Relaxed structures from a DFT study of Co on Ga's site at the threading edge (a-type) dislocation in GaN (P63mc)

They can include metastable forms and reference structures, such as a clean host or a free molecule. Learned potentials proposed many of the starting structures, and made any amorphous part.

The defect in the dipole's cell (CoGa339N340, charge -1, net moment 3 μB), relaxed in r2SCAN:
680
Lattice="27.1075 0 -0.0001 1.6682 27.6389 -0.0003 0 0 10.3674" pbc="T T T"
Ga 19.481 0.185 -0.001
Ga 22.836 0.226 0
Ga 16.123 0.28 0.001
Ga 26.235 0.377 0
Ga 12.721 0.478 0
Ga 2.538 0.552 0
Ga 5.942 0.693 0
Ga 9.316 0.666 0
Ga 7.635 3.455 0
Ga 14.936 8.547 -0.001
Ga 10.705 17.378 -0.001
Ga 12.339 20.103 -0.001
Ga 9.195 20.175 -0.001
Co 21.125 22.251 0.033
Ga 19.46 25.115 0
Ga 22.821 25.09 0
Ga 16.017 25.339 0
Ga 26.272 25.276 0
Ga 12.625 25.531 -0.001
Ga 9.282 25.618 -0.001
Ga 21.166 19.317 0.08
N 18.026 8.427 1.947
N 21.159 8.382 1.946
N 24.297 8.431 1.946
N 14.931 8.562 1.947
N 27.403 8.573 1.945
N 3.318 8.797 1.936
N 11.913 8.776 1.939
N 6.135 9.194 1.888
N 9.096 9.174 1.891
N 19.626 11.176 1.936
N 22.694 11.174 1.936
N 16.586 11.307 1.939
N 25.74 11.304 1.937
N 1.627 11.534 1.937
N 13.597 11.528 1.939
N 4.561 11.828 1.922
N 10.667 11.816 1.924
N 7.618 11.941 1.919
N 21.159 13.921 1.922
N 18.144 14.034 1.927
N 24.179 14.022 1.926
N 15.174 14.285 1.937
N 27.151 14.278 1.935
N 3.022 14.523 1.933
N 12.201 14.521 1.935
N 6.072 14.659 1.933
N 9.158 14.658 1.933
N 19.676 16.717 1.905
N 22.646 16.698 1.902
N 16.749 17.037 1.933
N 25.572 17.017 1.93
N 1.459 17.242 1.936
N 13.758 17.253 1.938
N 4.516 17.384 1.939
N 7.614 17.433 1.94
N 10.709 17.389 1.94
N 21.169 19.489 1.903
N 18.415 19.778 1.925
N 23.905 19.753 1.921
N 26.897 19.948 1.933
N 15.419 19.975 1.937
N 2.885 20.087 1.942
N 12.332 20.107 1.944
N 6.033 20.166 1.946
N 9.192 20.173 1.946
N 19.482 0.169 1.968
N 22.839 0.204 1.967
N 16.122 0.258 1.969
N 26.237 0.346 1.963
N 2.538 0.52 1.964
N 12.721 0.451 1.968
N 9.315 0.645 1.971
N 5.942 0.671 1.97
N 17.84 2.917 1.963
N 21.154 2.889 1.962
N 24.485 2.949 1.962
N 14.498 3.034 1.965
N 0.751 3.085 1.962
N 11.096 3.235 1.97
N 4.169 3.273 1.968
N 7.635 3.446 1.982
N 19.528 5.625 1.957
N 22.787 5.632 1.956
N 16.265 5.697 1.959
N 26.068 5.717 1.958
N 12.963 5.849 1.964
N 2.287 5.877 1.962
N 5.703 6.15 1.973
N 9.559 6.121 1.975
N 21.134 22.307 2.05
N 17.558 22.539 1.967
N 24.729 22.501 1.965
N 14.183 22.747 1.958
N 28.123 22.697 1.955
N 4.332 22.833 1.954
N 7.614 22.893 1.955
N 10.888 22.865 1.956
N 19.438 25.109 1.978
N 22.847 25.083 1.977
N 26.281 25.249 1.964
N 16.009 25.315 1.966
N 2.576 25.426 1.96
N 12.622 25.509 1.964
N 5.944 25.564 1.962
N 9.281 25.598 1.963
Ga 19.716 18.532 2.546
Ga 22.606 18.508 2.543
Ga 19.491 2.014 2.592
Ga 22.827 2.046 2.592
Ga 16.15 2.103 2.593
Ga 26.197 2.18 2.592
Ga 12.762 2.294 2.595
Ga 2.494 2.357 2.595
Ga 5.927 2.53 2.598
Ga 9.336 2.505 2.598
Ga 21.158 4.728 2.591
Ga 17.88 4.757 2.592
Ga 24.445 4.786 2.591
Ga 0.661 4.918 2.591
Ga 14.58 4.873 2.592
Ga 4.055 5.109 2.595
Ga 11.206 5.074 2.597
Ga 7.645 5.311 2.635
Ga 16.432 7.535 2.593
Ga 19.578 7.464 2.592
Ga 22.742 7.47 2.591
Ga 25.898 7.553 2.592
Ga 1.9 7.699 2.593
Ga 13.333 7.675 2.594
Ga 4.911 7.91 2.592
Ga 10.32 7.888 2.595
Ga 21.16 10.215 2.589
Ga 18.07 10.262 2.591
Ga 24.253 10.266 2.59
Ga 15.023 10.404 2.591
Ga 27.308 10.412 2.59
Ga 3.196 10.637 2.587
Ga 12.031 10.621 2.588
Ga 6.114 10.983 2.587
Ga 9.115 10.969 2.588
Ga 19.624 13.001 2.584
Ga 22.694 12.999 2.584
Ga 16.592 13.142 2.586
Ga 25.734 13.138 2.585
Ga 1.607 13.379 2.586
Ga 13.615 13.375 2.587
Ga 4.58 13.641 2.589
Ga 10.646 13.631 2.59
Ga 7.615 13.741 2.589
Ga 21.156 15.73 2.573
Ga 24.19 15.842 2.575
Ga 18.131 15.858 2.577
Ga 15.188 16.134 2.585
Ga 27.136 16.125 2.583
Ga 3.023 16.352 2.588
Ga 12.199 16.352 2.589
Ga 6.075 16.479 2.59
Ga 9.152 16.479 2.59
Ga 16.857 18.889 2.583
Ga 25.461 18.865 2.581
Ga 1.373 19.079 2.585
Ga 13.841 19.093 2.587
Ga 4.476 19.214 2.588
Ga 10.747 19.221 2.589
Ga 7.614 19.262 2.589
Ga 19.25 21.501 2.562
Ga 23.027 21.466 2.56
Ga 26.486 21.75 2.573
Ga 15.809 21.783 2.575
Ga 2.708 21.911 2.582
Ga 12.504 21.935 2.584
Ga 5.986 21.997 2.586
Ga 9.243 22.005 2.587
Ga 21.138 24.162 2.589
Ga 24.599 24.326 2.583
Ga 17.682 24.368 2.584
Ga 28.02 24.522 2.586
Ga 14.276 24.579 2.587
Ga 4.287 24.666 2.587
Ga 7.617 24.73 2.589
Ga 10.933 24.701 2.589
Ga 22.83 26.935 2.59
Ga 19.459 26.962 2.591
Ga 26.232 27.082 2.591
Ga 16.055 27.155 2.592
Ga 2.534 27.258 2.591
Ga 5.933 27.407 2.591
Ga 9.291 27.445 2.592
Ga 12.653 27.353 2.592
Ga 7.609 8.455 2.718
N 21.159 4.746 4.549
N 24.444 4.806 4.549
N 16.439 7.531 4.538
N 19.58 7.465 4.539
N 22.741 7.473 4.539
N 25.891 7.551 4.536
N 1.881 7.689 4.532
N 13.351 7.663 4.534
N 4.875 7.884 4.521
N 10.354 7.861 4.525
N 7.607 8.16 4.51
N 18.064 10.249 4.532
N 21.16 10.205 4.531
N 24.259 10.254 4.531
N 15.014 10.383 4.533
N 27.317 10.394 4.531
N 3.206 10.617 4.527
N 12.021 10.599 4.53
N 6.128 10.941 4.505
N 9.099 10.924 4.507
N 19.615 12.981 4.522
N 22.701 12.98 4.521
N 16.573 13.116 4.525
N 25.752 13.114 4.524
N 13.597 13.35 4.53
N 1.625 13.355 4.528
N 4.596 13.616 4.522
N 10.63 13.606 4.523
N 7.615 13.719 4.519
N 21.155 15.699 4.503
N 18.107 15.823 4.51
N 24.212 15.809 4.507
N 15.174 16.107 4.528
N 27.15 16.099 4.526
N 3.035 16.332 4.529
N 12.186 16.331 4.531
N 6.08 16.464 4.529
N 9.147 16.463 4.53
N 22.64 18.444 4.46
N 19.677 18.467 4.464
N 25.461 18.836 4.521
N 16.855 18.859 4.525
N 1.374 19.063 4.533
N 13.839 19.074 4.535
N 4.478 19.207 4.536
N 10.745 19.211 4.538
N 7.614 19.257 4.538
N 15.801 21.79 4.549
N 26.495 21.76 4.546
N 2.709 21.922 4.546
N 12.503 21.941 4.548
N 5.987 22.007 4.546
N 9.243 22.014 4.547
N 19.491 2.042 4.557
N 16.147 2.132 4.558
N 22.83 2.076 4.555
N 26.2 2.214 4.554
N 12.758 2.326 4.561
N 2.496 2.392 4.558
N 9.332 2.53 4.569
N 5.928 2.555 4.568
N 17.883 4.774 4.55
N 0.656 4.942 4.55
N 14.584 4.893 4.553
N 4.05 5.136 4.559
N 11.208 5.099 4.562
N 7.64 5.323 4.594
N 19.2 21.518 4.564
N 23.082 21.486 4.56
N 21.137 24.203 4.584
N 17.672 24.408 4.557
N 24.607 24.368 4.555
N 14.27 24.607 4.554
N 28.025 24.556 4.551
N 4.29 24.692 4.551
N 10.93 24.722 4.553
N 7.619 24.75 4.552
N 19.454 26.997 4.563
N 22.832 26.97 4.562
N 26.238 27.121 4.556
N 16.048 27.191 4.559
N 2.539 27.295 4.555
N 5.936 27.436 4.558
N 12.647 27.383 4.559
N 9.29 27.469 4.559
Ga 19.481 0.188 5.186
Ga 22.837 0.228 5.184
Ga 16.123 0.281 5.185
Ga 26.235 0.377 5.184
Ga 12.721 0.478 5.184
Ga 2.538 0.552 5.183
Ga 5.942 0.692 5.184
Ga 9.316 0.665 5.184
Ga 17.841 2.934 5.183
Ga 21.154 2.906 5.183
Ga 24.484 2.971 5.182
Ga 0.749 3.113 5.181
Ga 14.5 3.056 5.182
Ga 4.168 3.305 5.181
Ga 11.097 3.263 5.182
Ga 7.635 3.455 5.183
Ga 19.531 5.632 5.18
Ga 22.786 5.641 5.18
Ga 16.271 5.703 5.179
Ga 26.063 5.728 5.177
Ga 2.279 5.888 5.173
Ga 12.971 5.856 5.175
Ga 9.559 6.143 5.171
Ga 5.705 6.178 5.17
Ga 18.027 8.419 5.182
Ga 21.159 8.378 5.181
Ga 24.296 8.425 5.181
Ga 14.935 8.547 5.183
Ga 27.399 8.56 5.181
Ga 3.309 8.776 5.179
Ga 11.922 8.753 5.182
Ga 6.164 9.138 5.159
Ga 9.063 9.116 5.161
Ga 19.622 11.164 5.18
Ga 22.697 11.163 5.18
Ga 16.577 11.289 5.181
Ga 25.749 11.289 5.18
Ga 1.636 11.514 5.178
Ga 13.588 11.505 5.179
Ga 4.58 11.802 5.175
Ga 10.647 11.788 5.176
Ga 7.617 11.917 5.174
Ga 21.158 13.904 5.176
Ga 18.13 14.013 5.178
Ga 24.192 14.003 5.177
Ga 15.161 14.264 5.177
Ga 27.165 14.259 5.176
Ga 3.037 14.503 5.179
Ga 12.185 14.5 5.18
Ga 6.078 14.645 5.18
Ga 9.151 14.643 5.18
Ga 19.66 16.68 5.17
Ga 22.659 16.664 5.169
Ga 16.744 17.019 5.174
Ga 25.576 17.002 5.172
Ga 1.463 17.227 5.18
Ga 13.754 17.236 5.181
Ga 4.519 17.374 5.182
Ga 7.614 17.426 5.182
Ga 10.706 17.378 5.183
Ga 23.862 19.73 5.169
Ga 18.455 19.754 5.174
Ga 26.872 19.94 5.179
Ga 15.442 19.964 5.181
Ga 2.874 20.086 5.181
Ga 12.343 20.103 5.182
Ga 6.03 20.168 5.182
Ga 9.196 20.175 5.183
Ga 21.124 22.332 5.236
Ga 24.716 22.525 5.177
Ga 17.568 22.562 5.181
Ga 28.111 22.719 5.177
Ga 14.194 22.763 5.179
Ga 4.327 22.851 5.18
Ga 7.615 22.907 5.181
Ga 10.893 22.878 5.181
Ga 19.439 25.13 5.194
Ga 22.843 25.104 5.193
Ga 16.015 25.34 5.185
Ga 26.274 25.277 5.184
Ga 2.572 25.456 5.182
Ga 12.626 25.53 5.183
Ga 5.944 25.587 5.182
Ga 9.282 25.617 5.183
Ga 21.166 19.188 5.29
N 26.237 0.346 7.147
N 2.538 0.52 7.148
N 17.841 2.917 7.147
N 21.154 2.889 7.146
N 24.485 2.949 7.145
N 14.498 3.034 7.149
N 0.751 3.085 7.146
N 19.528 5.625 7.14
N 22.787 5.632 7.14
N 16.265 5.697 7.143
N 26.068 5.717 7.141
N 12.963 5.849 7.148
N 2.287 5.877 7.145
N 18.026 8.427 7.131
N 21.159 8.382 7.13
N 24.297 8.431 7.13
N 14.931 8.562 7.13
N 27.403 8.573 7.128
N 3.318 8.797 7.12
N 11.913 8.776 7.123
N 6.135 9.194 7.071
N 9.096 9.174 7.075
N 19.626 11.176 7.12
N 22.694 11.175 7.12
N 16.586 11.306 7.123
N 25.74 11.304 7.121
N 1.627 11.534 7.121
N 13.597 11.527 7.122
N 4.561 11.828 7.106
N 10.667 11.816 7.108
N 7.618 11.941 7.102
N 21.159 13.922 7.105
N 18.144 14.034 7.112
N 24.179 14.022 7.11
N 15.174 14.284 7.12
N 27.152 14.278 7.118
N 3.022 14.522 7.117
N 12.201 14.521 7.119
N 6.072 14.659 7.116
N 9.158 14.658 7.117
N 19.673 16.718 7.09
N 22.647 16.701 7.088
N 16.748 17.034 7.114
N 25.573 17.014 7.111
N 1.459 17.242 7.12
N 13.758 17.253 7.122
N 4.516 17.384 7.123
N 7.614 17.433 7.124
N 10.709 17.389 7.124
N 21.167 19.471 7.081
N 23.909 19.746 7.095
N 18.411 19.771 7.1
N 26.899 19.948 7.117
N 15.416 19.975 7.121
N 2.886 20.087 7.125
N 12.331 20.107 7.127
N 6.033 20.166 7.129
N 9.192 20.173 7.13
N 17.544 22.543 7.142
N 24.744 22.506 7.139
N 14.179 22.748 7.139
N 28.127 22.699 7.136
N 4.333 22.834 7.137
N 7.614 22.893 7.139
N 10.886 22.865 7.139
N 26.284 25.249 7.147
N 16.006 25.316 7.15
N 2.577 25.427 7.143
N 12.621 25.509 7.147
N 5.945 25.565 7.145
N 9.28 25.598 7.147
N 19.482 0.167 7.153
N 22.839 0.204 7.15
N 16.122 0.258 7.152
N 12.72 0.451 7.151
N 9.315 0.646 7.155
N 5.942 0.672 7.154
N 11.096 3.235 7.153
N 4.169 3.273 7.152
N 7.635 3.446 7.166
N 5.703 6.15 7.157
N 9.559 6.121 7.159
N 21.129 22.31 7.196
N 19.43 25.109 7.16
N 22.853 25.082 7.159
Ga 19.711 18.533 7.748
Ga 22.61 18.51 7.745
Ga 19.491 2.013 7.777
Ga 22.827 2.046 7.777
Ga 16.149 2.103 7.778
Ga 26.197 2.18 7.776
Ga 12.762 2.294 7.779
Ga 2.494 2.358 7.778
Ga 5.927 2.53 7.782
Ga 9.336 2.505 7.782
Ga 21.158 4.728 7.775
Ga 17.881 4.757 7.776
Ga 24.445 4.786 7.775
Ga 0.661 4.918 7.775
Ga 14.58 4.873 7.776
Ga 4.055 5.109 7.779
Ga 11.206 5.074 7.781
Ga 7.645 5.311 7.819
Ga 16.432 7.535 7.777
Ga 19.578 7.464 7.776
Ga 22.742 7.47 7.775
Ga 25.898 7.553 7.775
Ga 1.9 7.699 7.776
Ga 13.333 7.675 7.778
Ga 4.911 7.91 7.776
Ga 10.32 7.888 7.778
Ga 21.16 10.215 7.773
Ga 18.07 10.262 7.775
Ga 24.253 10.266 7.774
Ga 15.023 10.404 7.775
Ga 27.308 10.412 7.774
Ga 3.196 10.637 7.771
Ga 12.031 10.621 7.772
Ga 6.114 10.983 7.77
Ga 9.114 10.969 7.771
Ga 19.624 13.001 7.769
Ga 22.694 12.999 7.768
Ga 16.592 13.142 7.771
Ga 25.734 13.138 7.77
Ga 1.607 13.378 7.769
Ga 13.615 13.375 7.77
Ga 4.58 13.64 7.772
Ga 10.646 13.631 7.773
Ga 7.615 13.741 7.773
Ga 21.156 15.731 7.758
Ga 24.19 15.843 7.763
Ga 18.13 15.858 7.764
Ga 15.188 16.133 7.768
Ga 27.137 16.123 7.767
Ga 3.023 16.351 7.772
Ga 12.198 16.352 7.773
Ga 6.075 16.479 7.773
Ga 9.152 16.478 7.774
Ga 16.851 18.884 7.766
Ga 25.467 18.859 7.763
Ga 1.375 19.079 7.77
Ga 13.839 19.092 7.772
Ga 4.477 19.214 7.771
Ga 10.746 19.22 7.773
Ga 7.614 19.262 7.772
Ga 19.183 21.493 7.781
Ga 23.106 21.456 7.779
Ga 26.5 21.75 7.761
Ga 15.797 21.783 7.764
Ga 2.711 21.911 7.766
Ga 12.501 21.935 7.768
Ga 5.987 21.997 7.77
Ga 9.242 22.005 7.77
Ga 21.137 24.171 7.806
Ga 24.605 24.329 7.775
Ga 17.675 24.371 7.776
Ga 28.023 24.523 7.771
Ga 14.274 24.58 7.772
Ga 4.288 24.666 7.771
Ga 7.617 24.73 7.773
Ga 10.932 24.702 7.773
Ga 22.831 26.934 7.781
Ga 19.457 26.962 7.781
Ga 26.233 27.083 7.775
Ga 16.054 27.156 7.776
Ga 2.535 27.259 7.775
Ga 5.933 27.407 7.775
Ga 9.291 27.445 7.776
Ga 12.653 27.354 7.776
Ga 7.609 8.455 7.901
N 19.491 2.042 9.741
N 16.145 2.133 9.742
N 22.831 2.077 9.739
N 26.2 2.215 9.738
N 12.757 2.327 9.744
N 2.497 2.393 9.742
N 21.159 4.746 9.733
N 17.883 4.775 9.734
N 24.444 4.807 9.732
N 0.656 4.942 9.734
N 14.584 4.893 9.737
N 4.05 5.136 9.743
N 11.208 5.1 9.745
N 16.439 7.531 9.722
N 19.58 7.465 9.723
N 22.741 7.473 9.722
N 25.891 7.552 9.72
N 1.881 7.689 9.715
N 13.351 7.663 9.718
N 4.875 7.884 9.705
N 10.354 7.861 9.708
N 7.607 8.16 9.694
N 18.065 10.25 9.716
N 21.159 10.206 9.715
N 24.258 10.255 9.715
N 15.015 10.384 9.716
N 27.316 10.394 9.714
N 3.206 10.617 9.711
N 12.021 10.598 9.713
N 6.128 10.94 9.688
N 9.099 10.924 9.691
N 19.617 12.983 9.705
N 22.7 12.982 9.705
N 16.576 13.119 9.71
N 25.749 13.116 9.708
N 13.597 13.348 9.714
N 1.626 13.353 9.712
N 4.596 13.616 9.705
N 10.629 13.605 9.707
N 7.615 13.719 9.702
N 21.155 15.704 9.686
N 18.115 15.831 9.696
N 24.205 15.817 9.694
N 15.171 16.102 9.712
N 27.153 16.094 9.709
N 3.037 16.331 9.713
N 12.185 16.33 9.714
N 6.081 16.464 9.713
N 9.147 16.463 9.713
N 19.689 18.489 9.661
N 22.628 18.467 9.657
N 16.838 18.843 9.706
N 25.479 18.821 9.701
N 1.381 19.061 9.716
N 13.832 19.072 9.719
N 4.481 19.206 9.72
N 10.743 19.211 9.721
N 7.614 19.256 9.721
N 19.098 21.487 9.737
N 23.188 21.452 9.735
N 15.779 21.79 9.734
N 26.518 21.76 9.732
N 2.716 21.922 9.73
N 12.496 21.942 9.731
N 5.988 22.007 9.73
N 9.241 22.014 9.73
N 17.668 24.408 9.745
N 24.61 24.368 9.742
N 14.268 24.608 9.738
N 28.028 24.557 9.735
N 4.291 24.692 9.735
N 10.929 24.723 9.737
N 7.619 24.75 9.736
N 19.449 27 9.75
N 22.837 26.973 9.749
N 26.239 27.122 9.74
N 16.046 27.192 9.743
N 2.54 27.296 9.738
N 5.937 27.437 9.741
N 12.646 27.384 9.743
N 9.29 27.47 9.743
N 9.332 2.53 9.753
N 5.928 2.555 9.752
N 7.64 5.323 9.778
N 21.135 24.226 9.756
Ga 6.164 9.138 10.342
Ga 9.063 9.116 10.345
Ga 17.841 2.933 10.366
Ga 21.155 2.905 10.366
Ga 24.484 2.971 10.365
Ga 0.749 3.114 10.365
Ga 14.5 3.056 10.366
Ga 4.168 3.305 10.365
Ga 11.097 3.264 10.366
Ga 19.531 5.632 10.364
Ga 22.786 5.641 10.363
Ga 16.271 5.704 10.363
Ga 26.063 5.728 10.361
Ga 2.279 5.889 10.356
Ga 12.971 5.856 10.358
Ga 9.559 6.143 10.355
Ga 5.705 6.178 10.354
Ga 18.028 8.42 10.365
Ga 21.159 8.378 10.365
Ga 24.296 8.426 10.364
Ga 27.398 8.561 10.364
Ga 3.309 8.776 10.363
Ga 11.922 8.753 10.365
Ga 19.623 11.166 10.364
Ga 22.697 11.165 10.363
Ga 16.578 11.291 10.364
Ga 25.748 11.29 10.363
Ga 1.636 11.513 10.362
Ga 13.587 11.505 10.363
Ga 4.58 11.801 10.358
Ga 10.647 11.787 10.36
Ga 7.617 11.917 10.358
Ga 21.158 13.91 10.359
Ga 18.133 14.019 10.361
Ga 24.189 14.009 10.36
Ga 15.16 14.262 10.361
Ga 27.166 14.257 10.36
Ga 3.037 14.502 10.363
Ga 12.185 14.499 10.364
Ga 6.078 14.644 10.363
Ga 9.151 14.643 10.364
Ga 19.671 16.702 10.352
Ga 22.649 16.686 10.351
Ga 16.74 17.013 10.359
Ga 25.58 16.995 10.358
Ga 1.464 17.225 10.363
Ga 13.753 17.234 10.364
Ga 4.519 17.374 10.366
Ga 7.614 17.426 10.366
Ga 23.892 19.725 10.353
Ga 18.426 19.751 10.356
Ga 26.88 19.938 10.361
Ga 15.435 19.962 10.363
Ga 2.878 20.086 10.365
Ga 6.031 20.168 10.366
Ga 24.728 22.518 10.364
Ga 17.558 22.554 10.364
Ga 28.119 22.719 10.363
Ga 14.186 22.763 10.364
Ga 4.33 22.851 10.364
Ga 7.615 22.908 10.365
Ga 10.89 22.879 10.365
Ga 2.573 25.456 10.366
Ga 5.945 25.588 10.366
